Simulation summary

According to LDA, TiO2:Ge (rutile, 1 Ge_Ti in 8 f.u.) ((110) film at +2% biaxial strain, space group Cm, the ideal rutile cell's axes a ≤ b, single domain at 0 K and fixed strain) (remark: the same calculation in r2SCAN+rVV10 missed its lab check; functionals disagree on whether it's polar; for one orientation of the dopants; the soft mode is very sensitive to the pseudopotentials; the cell is polar, so this may be a frozen ferroelectric's response; undoped rutile TiO2 comes out much too soft) has a smallest principal value of the zero-frequency dielectric tensor of 151, an intermediate principal static dielectric constant of 262 and a static relative permittivity ε_r (maximum principal value) of 530.

At the PBEsol level, rutile-type TiO2 with 1 Al and 1 Ta substituted on the Ti sublattice per 8-formula-unit cell (lowest arrangement found, (101) film clamped to the lattice of MoO2, space group P1, the ideal rutile cell's axes, single domain at 0 K and fixed strain) (remark: the same calculation in r2SCAN+rVV10 missed its lab check; for one orientation of the dopants; undoped rutile TiO2 comes out much too soft) shows a smallest principal value of the zero-frequency dielectric tensor of 81.0, an intermediate principal static dielectric constant of 125 and a static relative permittivity ε_r (maximum principal value) of 183.

At the LDA level, rutile TiO2 ((110) film strained 50% of the way to the lattice of MoO2, space group Imma, the ideal rutile cell's axes a ≤ b, single domain at 0 K and fixed strain) (remark: the same calculation in r2SCAN+rVV10 missed its lab check; undoped rutile TiO2 comes out much too soft) shows a smallest principal value of the zero-frequency dielectric tensor of 89.5, an intermediate principal static dielectric constant of 91.9 and a static relative permittivity ε_r (maximum principal value) of 171.

At the LDA level, defective SrHfO3 in the perovskite structure with 1 O vacancy and 2 Hf-site Al per 8 f.u. (lowest arrangement found, stress-free, space group Amm2, pseudocubic axes a ≤ b ≤ c, single domain at 0 K and fixed strain) (remark: the same calculation in r2SCAN+rVV10 missed its lab check) shows a smallest principal value of the zero-frequency dielectric tensor of 20.1, an intermediate principal static dielectric constant of 28.7 and a static relative permittivity ε_r (maximum principal value) of 29.7.

According to r²SCAN+rVV10 with PBEsol's Born charges and ε∞, a (001)-oriented SrTiO3/BaZrO3 perovskite superlattice (3 and 1 cation planes in turn, stress-free, space group Pc, pseudocubic axes a ≤ b, single domain at 0 K and fixed strain) (remark: this method missed its lab check; the cell is polar, so this may be a frozen ferroelectric's response; omits the quantum motion that keeps real SrTiO3 non-polar) has a smallest principal value of the zero-frequency dielectric tensor of 38.7, an intermediate principal static dielectric constant of 63.3 and a static relative permittivity ε_r (maximum principal value) of 82.2.

At the r²SCAN+rVV10 with PBEsol's Born charges and ε∞ level, TiO2:Sn (rutile, 7 Sn_Ti in 8 f.u.) (one quasi-random cell, stress-free, space group Immm, the ideal rutile cell's axes a ≤ b, single domain at 0 K and fixed strain) (remark: this method missed its lab check; undoped rutile TiO2 comes out much too soft) shows a smallest principal value of the zero-frequency dielectric tensor of 13.8, an intermediate principal static dielectric constant of 16.0 and a static relative permittivity ε_r (maximum principal value) of 18.2.

At the PBEsol level, MgO:Be (rock salt, 2 Be_Mg in 16 f.u.) (one quasi-random cell, (111) film at -1% biaxial strain, space group P1, pseudocubic axes a ≤ b ≤ c, single domain at 0 K and fixed strain) (remark: the same calculation in r2SCAN+rVV10 missed its lab check; r2SCAN+rVV10 misses the rise in permittivity seen in real (Be,Mg)O films) shows a smallest principal value of the zero-frequency dielectric tensor of 9.50, an intermediate principal static dielectric constant of 10.4 and a static relative permittivity ε_r (maximum principal value) of 10.7.

According to LDA, the perovskite phase of CaTiO3 ((001) film at +3% biaxial strain, space group Pmn21, pseudocubic axes a ≤ b, single domain at 0 K and fixed strain) (remark: the same calculation in r2SCAN+rVV10 missed its lab check; the cell is polar, so this may be a frozen ferroelectric's response; r2SCAN+rVV10 overestimates undoped CaTiO3's permittivity) has a smallest principal value of the zero-frequency dielectric tensor of 44.6, an intermediate principal static dielectric constant of 54.2 and a static relative permittivity ε_r (maximum principal value) of 60.0.